Simulation summary

Q: What does rev-vdW-DF2 give for the reaction CH3N(a) → CH3(a) + N(a) on IrSi(011), Si termination, b < a < c axis convention (remark: not checked against measurements)?
A: The ΔE_rxn (species adsorbed separately) is 0.12 eV.

Q: What does r2SCAN ΔSCF give for an O atom (bonded to 4 Hf at 2.04 to 2.83 Å; 2.6 Å from the defect's centre; 4.5 Å into the amorphous HfO2 from the electrode's outer plane) at an O vacancy (4.3 Å into the amorphous HfO2 from the electrode's outer plane) in a stack of amorphous HfO2 capacitor with TiN(001) electrodes (remark: atoms' shifts narrowly missed their lab check; one small model of the interface; the stack has a lower, rebuilt form)?
A: The ΔEB(O 1s) relative to the same atom in the defect-free system is 0.05 eV.

Task: estimate the ωB97M-V/SMD//B3LYP-D4 with 12 explicit outer waters and a learned potential's vibrations result for the aqueous conversion of [Ta(C2H3O2)(OH)5]⁻ (octahedral, singlet, ligand bound by 1 carboxyl O) to [Ta(C2H3O2)(OH)5]⁻ (pentagonal bipyramidal, singlet, ligand bound by 2 carboxyl O) (ligand, in any protonation state: acetate) (remark: not checked against measurements; unsure by about 10 kJ/mol).
Answer: ΔG° at 25 °C 30.0 kJ mol⁻¹

Q: What does r2SCAN give for interstitial O in amorphous In-Ga oxide (In:Ga = 1:2) (charge -2, as an oxide ion, with O bonded to Ga at 1.94 Å, Ga at 1.95 Å, In at 2.08 Å) (remark: a learned potential made the glass)?
A: The ω_max of the defect (harmonic, host fixed) is 568 cm⁻¹ and the q_Bader of that O is -1.28 e.

Q: What does r2SCAN+rVV10 give for a freestanding ZrO2 thin film with (111) surfaces and 5 cation layers derived from the cubic P-43m structure (H2O coverage of 2 per 45 Å² on each side) (remark: not checked against measurements; the film left that phase as it relaxed, and what it became depends on the search; sensitive to the arrangement of H)?
A: The average M–O_3c bond length at the lower-vacuum-level surface is 2.16 Å, the mean Bader charge on O atoms coordinated by 3 cations on the lower-vacuum-level face is -1.33 e, the average M–O_4c bond length at the lower-vacuum-level surface is 2.25 Å, the mean Bader charge on O atoms coordinated by 4 cations on the lower-vacuum-level face is -1.35 e, the avg. bond length of OH bound to 1 cation (lower-E_vac face) is 2.05 Å and the mean net charge per OH from Bader analysis (bound to 1 cation, lower-vacuum-level face) is -0.67 e.

Q: What does r2SCAN+rVV10 give for Si(nPr)(OMe)3 adsorbed on Ru(0001), with a full layer of H in fcc hollows (0.63 intact molecules per nm²) (remark: not checked against measurements)?
A: The adsorption energy, defined as E(adsorbate/surface) − E(surface) − E(free adsorbate) is -0.84 eV.

Q: What does PBEsol ΔSCF on r2SCAN+rVV10 geometries give for an O atom (bonded to C and Al, and to 2 Mo of the surface) of intact adsorbed AlMe2(OiPr) on bare Mo(110) surface (adsorbed at a surface density of 0.89 × 10¹⁴ per cm²) (remark: not checked against measurements; at best metastable, as a reacted form is lower)?
A: The core-level O 1s binding-energy shift (relative to O bonded to C and Al in gaseous AlMe2(OiPr), after adding the adsorbate-free surface's work function) is 0.05 eV.

Task: estimate the harmonic transition-state theory on RPBE//rev-vdW-DF2 result for the decomposition of an adsorbed EtCp ligand to adsorbed cyclo[C(CHCH3)CHCHCHCH] and adsorbed H on Ir(111).
Answer: base-10 logarithm of the forward reaction rate constant in s⁻¹ at 200 °C 8.1, base-10 logarithm of the forward reaction rate constant in s⁻¹ at 300 °C 9.0, base-10 logarithm of the forward reaction rate constant in s⁻¹ at 400 °C 9.7 and log10 of the reverse reaction rate per site in s⁻¹ at unit coverages and 300 °C 5.1

Q: What does HSE06-D3//r2SCAN+rVV10 give for RuCpEt(CO)2 adsorbed on amorphous SiO2 with 4.1 Si-CH3 per nm² (0.69 intact molecules per nm²) (remark: not checked against measurements; one small patch, and a learned potential made the glass)?
A: The adsorption energy, defined as E(adsorbate/surface) − E(surface) − E(free adsorbate) is -0.70 eV.

Q: What does r2SCAN+rVV10 give for the reaction Si-N + CH3OH → Si-OCH3 + H-N of one molecule with one Si-N bond in hydrogenated amorphous silicon carbonitride (a-SiCN:H, 39 at.% H, Si36N22C28H54 cell) (for one typical Si–N bond of length 1.72 Å, Si bound to 2 N and 2 C, departing N bound to 3 Si, Si–N–Si angles of 113° and 121° to this bond) (remark: the glass is a bond-switching model)?
A: The ZPE correction to the energy of the unreacted molecule next to the bond (relative to the free gas and bare glass) is 0.02 eV.

Q: What does scalar-relativistic MP2 give for a free pair of neutral scandium and rhodium atoms (most stable electronic state found within the spin-unrestricted approach) (remark: unlike r2SCAN's)?
A: The difference between the numbers of majority- and minority-spin electrons at 0.45 Å is 2 and the difference between the numbers of majority- and minority-spin electrons at 0.5 Å is 2.

Q: What does r2SCAN+rVV10 give for a 6-atom Ti cluster on Cu(111) (lowest flat-lying form)?
A: The shortest intracluster Ti–Ti distance is 2.40 Å, the shortest distance to a surface Cu atom is 2.40 Å, the net Bader charge of the cluster is 3.36 e, the μ_spin(cluster), Hirshfeld is 1.9 Bohr magnetons and the adhesion energy relative to the free cluster frozen in its supported geometry (positive = bound) is 13.38 eV.

Q: What does PBEsol give for the Cl_{i} defect in Al5Mo (R-3c) (remark: not checked against measurements)?
A: The defect formation energy relative to the lowest-energy Cl site at the Al-rich limit where a native defect becomes spontaneous is 2.57 eV, the defect formation energy relative to the lowest-energy Cl site at the Mo-rich limit where a native defect becomes spontaneous is 2.09 eV and the formation energy relative to the most stable Cl site, at the midpoint of the chemical potential range is 1.83 eV.

Task: estimate the LAK on r2SCAN geometries result for a Zn atom (bonded to 4 O; 3.37 Å from the defect) at interstitial H (charge +1; as a hydroxyl; nearest metals Zn at 2.3 Å, Zn at 2.4 Å, Zn at 2.4 Å, Zn at 2.6 Å and Zn at 2.7 Å) in a-In–Ga–Zn–O with cation ratio In:Ga:Zn = 1:1:4 (remark: such values missed their lab check; a learned potential made the glass; includes a lasting rearrangement of the glass).
Answer: ⁶⁷Zn C_Q 43.3 MHz

Q: What does a mean-field microkinetic model on r2SCAN+rVV10//rev-vdW-DF2 (worse than guessing on published processes) give for thermal ALD of RhSi on Si-terminated MnP-type RhSi(011) (b < a < c) using RhH(PF3)4 followed by Si2H6 (doses: 10 Pa for 2 s then 100 Pa for 10 s, with 5 s purges) (remark: this model missed its lab check; growth from the precursor alone may be false; no growth of RhSi, with solid SiP favoured; that may be false, as this functional puts deposition too far uphill; not yet steady)?
A: The net GPC (Rh, 300 °C) is 0.096 atoms/nm² and the net GPC (Si, 300 °C) is 0.13 atoms/nm².

Task: estimate the r2SCAN+rVV10//rev-vdW-DF2 result for the surface reaction cyclo[C(CHC)CCHCHCH](ads) → cyclo[C(CHC)CCCHCH](ads) + H(ads) on Rh(211) (remark: the same calculation in rev-vdW-DF2 missed its lab check; the slab's lower magnetic state isn't used).
Answer: activation energy from the adsorbed reactant 0.73 eV

Q: What does LAK + Boltzmann transport with a constant mean free path give for IrSn2 (Fm-3m) (r2SCAN structure) (remark: not checked against measurements)?
A: The [ρ(B) − ρ(0)]/ρ(0) (orbital, B ⊥ J, mean of three axes, Bλ = 100 T nm) is 1.1 %, the [ρ(B) − ρ(0)]/ρ(0) (orbital, B ⊥ J, mean of three axes, Bλ = 1000 T nm) is 20 %, the orbital LMR at B × MFP = 100 T nm (mean of three axes) is 0.72 % and the orbital LMR at B × MFP = 1000 T nm (mean of three axes) is 14 %.

Task: estimate the rev-vdW-DF2 result for TiF3* dissociation to TiF2* + F* on the TiN(100) surface exposing both N and Ti (remark: this method missed its lab check).
Answer: activation energy from the adsorbed reactant 1.39 eV

Q: What does HSE06 give for O-site vacancy in 2:1 Ga:Zn amorphous oxide (cation atomic ratio) (avg. of 10 O sites, NN = 3 Ga) (remark: a learned potential made the glass; probably too shallow; leaves out levels buried in the valence band)?
A: The filled KS defect level vs. CBM, q = 0 is -2.32 eV.

Task: estimate the r2SCAN + harmonic transition-state theory result for a Si₂Ge≡Ge• centre near the SiO2/relaxed Si0.25Ge0.75(001) interface (0.9 Å into the Si0.25Ge0.75 from interface 1, total charge +1, reaction: Ge-H + H in a bond of the channel → bare Ge + H2) (remark: one path at one site in one model; only H's modes are counted; no tunnelling; the same calculation in HSE06 missed its lab check).
Answer: kf,H/kf,D at 125 °C 3.1, kf,H/kf,D at 400 °C 2.0, kr,H/kr,D at 125 °C 4.1 and kr,H/kr,D at 400 °C 2.7

Task: estimate the HSE06 result for the B_{Sb} defect in zinc-blende indium antimonide (Δμi = 0 for all elements, relative to the elemental phases) (remark: an unsure finite-size correction; not checked against measurements).
Answer: formation energy for EF in the middle of the band gap 3.06 eV, equilibrium charge state for a mid-gap Fermi level -2 e and charge-state -2 formation energy (EF at the VB maximum) 3.43 eV

Q: What does r2SCAN+rVV10 give for Sn_4 cluster on the clean GaN(10-10) surface (lowest in energy among the flat-lying isomers)?
A: The shortest intracluster Sn–Sn distance is 2.99 Å, the shortest distance to a surface N atom is 2.21 Å, the net Bader charge of the cluster is 1.56 e, the μ_spin(cluster), Hirshfeld is 0.0 Bohr magnetons and the adhesion energy relative to the free cluster frozen in its supported geometry (positive = bound) is 8.70 eV.

Task: estimate the HSE06 on r2SCAN geometries result for slip by 1/3[-12-10] on (10-10) in InN (P63mc) (between atomic planes 2.05 Å apart) (remark: not checked against measurements; the cell has little or no gap).
Answer: unstable stacking fault energy γ_usf with relaxation only normal to the slip plane 1637 mJ/m²

Q: What does PBEsol ΔSCF on r2SCAN+rVV10 geometries give for an O atom (in CH3O2S; bonded to S, and to Co of the surface) of reacted MeSO3H (split into CH3O2S (on Co) and OH (on Co)) on bare Co(0001) surface (adsorbed at a surface density of 1.19 × 10¹⁴ per cm²) (remark: its lab check passed, but had no case like this; other products may be lower)?
A: The O 1s binding energy (referenced to the Fermi level, calibrated to one measured line) is 530.98 eV.

Q: What does HSE06 on r2SCAN geometries give for a Zn atom (bonded to 4 O; to 5 O without the defect; 2.22 Å from the defect) at an O vacancy holding one H (charge +1; as H on metal; the missing O was bonded to 1 In and 3 Zn; nearest metals In at 2.0 Å, Zn at 2.1 Å, Zn at 2.2 Å, Zn at 2.7 Å and Zn at 3.2 Å) in a-In–Ga–Zn–O with cation ratio In:Ga:Zn = 3:1:1 (remark: such values missed their lab check; a learned potential made the glass)?
A: The ⁶⁷Zn C_Q is 27.9 MHz.

Task: estimate the harmonic transition-state theory on rev-vdW-DF2 result for the reaction CN* → C* + N* on Si-terminated hexagonal MoSi2(10-11) (remark: this method missed its lab check on barriers; a much lower path may exist).
Answer: log10 of the reverse reaction rate per site in s⁻¹ at unit coverages and 300 °C -4.3

Q: What does r2SCAN with HSE06 band edges give for the Pd_{Ge} defect in α-germanium (Δμi = 0 for all elements, relative to the elemental phases) (remark: an unsure finite-size correction; not checked against measurements)?
A: The formation energy for EF in the middle of the band gap is 0.83 eV and the equilibrium charge state for a mid-gap Fermi level is 0.00 e.

Task: estimate the scalar-relativistic MP2 result for an isolated pair of neutral P and Ba atoms (lowest electronic state found, relative to the separate atoms) (remark: not checked against measurements; less sure, as one determinant describes the pair poorly).
Answer: pair interaction energy at an interatomic distance of 1.6 Å 15.12 eV

Task: estimate the r2SCAN result for a Ga atom (bonded to 5 O; 3.46 Å from the defect) at interstitial H (charge +1; as a hydroxyl; nearest metals Ga at 2.3 Å, Ga at 2.6 Å, Ga at 2.6 Å, Ga at 2.7 Å and Ga at 2.9 Å) in amorphous InGaO_x (In/Ga = 1/5) (remark: not checked against measurements; a learned potential made the glass; without the cell's charged background, about 0.2 eV higher per unit of positive charge; with the core hole its sign may differ).
Answer: Ga 1s binding energy shift in the initial-state approximation, relative to the Ga mean in the pristine film 0.04 eV and initial-state gallium 1s core-electron binding energy minus that of the same atom without the defect -0.01 eV

Task: estimate the optB88-vdW//r2SCAN+rVV10 result for the reaction Ru(tmm)(CO)3 → Ru(tmm)(CO)2* + CO* (Ru(tmm)(CO)3 = tricarbonyl(trimethylenemethane)ruthenium) at a full inhibitor layer of trimethoxy(propyl)silane (bound by Si(nPr)(OMe)3 → SiC5H13O2* + CH2O* + ½ H2; 2.0 per nm²) on pristine W(110) (1.48 nm² supercell) (remark: not checked against measurements; a spectator ligand has slipped on or left its metal; other bonds change too; the inhibitors move aside, over an unknown barrier).
Answer: reaction energy with the products still adsorbed, referenced to the separated reactants 0.08 eV

Q: What does r2SCAN+rVV10//rev-vdW-DF2 give for CCN* dissociation to C2* + N* on the Al3Sc(111) surface exposing both Al and Sc (remark: not checked against measurements; the surface itself rearranges)?
A: The ΔE_rxn (species adsorbed separately) is -0.41 eV.

Task: estimate the HSE06 result for N on O's site in amorphous In-Ga oxide (In:Ga = 3:1) (at an O site originally bonded to Ga at 1.93 Å, In at 2.14 Å, In at 2.16 Å, In at 2.27 Å) (remark: a learned potential made the glass; not checked against measurements, and a related check on crystals missed; one site in one model).
Answer: transition level ε(1+/1-) measured from the VBM 1.69 eV